DFT results

r²SCAN+rVV10 run on free-standing (001) slab of polar orthorhombic (Pca21) HfO2 with 6 cation layers, polar axis ∥ c, 1×2 cell (52 Å²), OH⁻ adsorption on the (+) face and H⁺ adsorption on the (−) face, 3 each per cell (remark: not checked against measurements) finished: average bond length of OH coordinated to 2 cations on the negatively polarized surface = 2.19 angstrom, average Bader charge of OH coordinated to 2 cations on the negatively polarized surface = -0.68 e
r²SCAN+rVV10 run on a free-standing (111) film of 4 cation layers cut from polar orthorhombic (Pca21) Hf0.5Zr0.5O2, polar axis c, Hf and Zr in alternate planes, with 4 H2O taken up on each face and 1 × (H⁺ taken off on the positive face and H⁺ added on the negative face) per 45 Å² cell (remark: not checked against measurements) finished: d_avg(OH–cation) for 2-fold coordination at the positive polar surface = 2.25 angstrom, average net Bader charge of 2-fold cation-coordinated OH at the positive polar surface = -0.70 e, d_avg(OH–cation) for 3-fold coordination at the positive polar surface = 2.29 angstrom, average net Bader charge of 3-fold cation-coordinated OH at the positive polar surface = -0.69 e, mean M–(μ_1-H2O) distance on the P+ side = 2.29 angstrom, mean q_Bader of H2O bound to 1 cation (P+ surface) = 0.00 e